[r2SCAN meta-GGA] W₅V₅Si₆ (Amm2): bulk resistivity times mean free path along the axis where the product is largest = 29.7 ×10⁻¹⁶ Ω m²
[r2SCAN+rVV10] Co₅La₁₂S (C2/m): Bader volume averaged over La sites = 32.8 Å^3, Bader volume averaged over Co sites = 23.9 Å^3, Bader volume averaged over S sites = 25.8 Å^3